First-principles data

formula; case; theory; remark; Fermi level above the amorphous InGaZn4O7 VBM at which charge states +2 and 0 have equal formation energy [eV]
extra O atom at an interstitial site near the amorphous HfO2/amorphous InGaZn4O7 interface; 1.0 Å into the amorphous InGaZn4O7 from interface 2, bonded to 2 O at charge +2, bonded to 2 Hf + 1 Zn at charge -2; r2SCAN; "one site in one model; the glass itself may hold the carrier; the defect moves or rebonds away from this site; the same calculation in HSE06 missed its lab check"; 0.15